Simulation summary

Task: estimate the DFT (r2SCAN) result for La2NI2Cl in #72.
Answer: r2SCAN electronic dielectric constant 4.74

Task: estimate the DFT (r2SCAN) result for CeRuSi3 in #107 (remark: the magnetic order is undecided).
Answer: maximum local magnetic moment 0.69 μB, magnetization 0.09 T, magnitude of the spin polarization at the Fermi level 57 % and energy advantage of parallel spin alignment over the best alternative arrangement 3 meV per magnetic atom

Q: What does DFT (r2SCAN) give for Tl2SeO3 (thallous selenite) in #9?
A: The effective hole mass mh* along the direction of largest mass is 7.49 m0, the hole density-of-states effective mass is 5.57 m0, the separation ΔE between the top valence band and the next lower band at the hole band edge is 0.30 eV, the minimum splitting between the top two valence bands near the VBM is 0.05 eV, the heavier-to-lighter carrier mean effective mass ratio is 2.33 and the heavier-carrier mean m* is 2.48 m0.

Task: estimate the hybrid DFT (HSE06) result for TiGe2SiO8 in #5.
Answer: calculated direct band gap 6.19 eV

Q: What does hybrid DFT (HSE06) give for TiNbSbO6 in #2?
A: The calculated direct band gap is 3.44 eV.

Task: estimate the DFT (PBEsol) result for Li4Ni5Al9 in #164.
Answer: V/N 12.3 Å³ per atom

Q: What does DFT (r2SCAN) give for BaPtN in #63 (remark: the magnetic order is undecided)?
A: The maximum local magnetic moment is 0.12 μB, the magnetization is 0.04 T, the magnitude of the spin polarization at the Fermi level is 1 % and the energy advantage of parallel spin alignment over the best alternative arrangement is 2.2 meV per magnetic atom.

Q: What does r2SCAN+D4 give for SbSCl (antimony sulfochloride) in #11?
A: The magnetic moment per atom is 0.00 Bohr magnetons per atom.

Task: estimate the DFT (r2SCAN) result for Heusler Ni2MnAl.
Answer: magnetic moment per atom 1.20 Bohr magnetons per atom

Task: estimate the hybrid DFT (HSE06) result for W2O3SBr4 in #8.
Answer: calculated bandgap 1.56 eV

Q: What does phonons alone in PBEsol, at 300 K give for LiMgGa2 in #123?
A: The electron λ_mfp(300 K) is 12.1 nm.

Task: estimate the r2SCAN+rVV10 result for Pb2BrCl3 in R3m.
Answer: ΔEf -1.32 eV atom⁻¹

Q: What does PBEsol, for the best-conducting or the mean polarisation give for ScAlB4 in P6/mmm (wavelength: 555, thickness: 10)?
A: The lowest plasmon energy for the most conductive or the average polarisation is 1.95 eV.

Task: estimate the DFT (r2SCAN) result for CaNiN (calcium nickel nitride) in #131.
Answer: r2SCAN phonon-limited TCR at 300 K 0.45 % per K and density × phonon-limited electrical resistivity at 300 K 18.4 μΩ cm g/cm³

Q: What does rev-vdW-DF2 give for CaPbSe2 in #166?
A: The V/N is 27.7 Å³ per atom.

Task: estimate the DFT (LDA) result for TaVO5 in Cmcm.
Answer: ΔEf -2.89 eV atom⁻¹

Task: estimate the DFT (r2SCAN) result for CsBH4 in P4/nmm.
Answer: magnetic moment per atom 0.00 Bohr magnetons per atom

Q: What does DFT (r2SCAN) give for Mg2HfAl5B4 in #187?
A: The magnetic moment per atom is 0.00 Bohr magnetons per atom.

Q: What does r2SCAN+rVV10 give for RbCdIn7 in #123?
A: The magnetic moment per atom is 0.00 Bohr magnetons per atom.

Q: What does r2SCAN+rVV10 give for BaPdS2 in #63?
A: The density is 5.05 g cm⁻³, the formation energy with respect to competing phases is 15 meV atom⁻¹ and the crystal binding energy relative to isolated atoms is 4.65 eV atom⁻¹.

Q: What does DFT (r2SCAN) give for CaMg4Pd in #51?
A: The V/N is 23.5 Å³ per atom.

Task: estimate the DFT (r2SCAN) result for Y2Cu2Cd in #127.
Answer: spectral width of the hyperbolic region 0.00 eV, CIE 1976 a,b chroma 10, L* 75, CIE a* 8, CIELAB b* 7 and lowest plasma energy ħω_p over all polarisations 4.01 eV

Q: What does DFT (r2SCAN) give for TiCuAl2 in P4/mmm?
A: The logarithmic average phonon frequency ω_log is 23.3 meV and the λ⟨ω²⟩ (r2SCAN) is 148 meV².

Q: What does HSE06 with spin-orbit coupling give for Ga2Te11(NH2)2 in P1?
A: The HSE06 band-gap energy (SOC included) is 1.05 eV, the VB-edge spin splitting Δv from HSE06 is 106 meV, the CB-edge spin splitting Δc from HSE06 is 129 meV, the valley splitting at the valence band maximum (HSE06) is 106 meV and the HSE06 lowest direct band gap minus fundamental band gap, both including spin–orbit coupling is 0.28 eV.